Computed values

PBEsol gives La2Sc3P4As in Imm2, orthorhombic (+2.4% biaxial strain in the (010) plane) a lowest zone-centre optic mode frequency (negative when imaginary) of 63.48 1/cm.